rev-vdW-DF2 predicts that MoBr4 adsorbed on Mo(321) has a ΔZPVE on adsorption of 0.01 eV, a net QTAIM charge on the adsorbate of -1.54 e, a ΔΦ upon adsorption (1 adsorbate per 1.11 nm²) of -0.10 eV and a highest harmonic wavenumber of the adsorbate of 189 cm⁻¹.